First-principles data

Crystal; Space group; Theory; Remark; Result
Al10MgO16; R3m; r2SCAN; signs depend on the cell's orientation; "r51 (electronic contribution) 0.03 pm/V; r33 (electronic contribution) 0.02 pm/V; r22 (electronic contribution) 0.05 pm/V; r13 (electronic contribution) 0.03 pm/V"
SD-Li2PO2N; -; r2SCAN; signs depend on the cell's orientation; r33 (electronic contribution) -0.16 pm/V
Al7ScN8; Cm; r2SCAN; signs depend on the cell's orientation; "r11 (electronic contribution) 0.08 pm/V; r53 (electronic contribution) 0.39 pm/V; r51 (electronic contribution) 0.03 pm/V"
Pd4Ti2HfSb4; I-42m; r2SCAN; signs depend on the cell's orientation; "r41 (electronic contribution) 0.56 pm/V; r63 (electronic contribution) 0.55 pm/V"
Be2TeSe; P-4m2; r2SCAN; signs depend on the cell's orientation; "r51 (electronic contribution) -0.51 pm/V; r13 (electronic contribution) -0.51 pm/V"
Li4Al3Si3O12Cl; P-43n; r2SCAN; signs depend on the cell's orientation; r41 (electronic contribution) -0.16 pm/V
Al3GaN4; P-43m; r2SCAN; signs depend on the cell's orientation; r41 (electronic contribution) -0.24 pm/V
NaSnN; P63mc; r2SCAN and r2SCAN+rVV10; signs depend on the cell's orientation; r33 (electronic contribution) -1.09 pm/V